* gaseous Si(vinyl)Cl3⁺, doublet, cation of: trichloro(vinyl)silane: ωB97X-D3(BJ) largest Cl-Si-Cl angle 115 degrees
* gaseous SiPhCl3⁻, doublet, anion of: trichloro(phenyl)silane: ωB97X-D3(BJ) largest Cl-Si-Cl angle 158 degrees
* gaseous Si(CH2Ph)Cl3⁺, doublet, cation of: (benzyl)trichlorosilane: ωB97X-D3(BJ) largest Cl-Si-Cl angle 112 degrees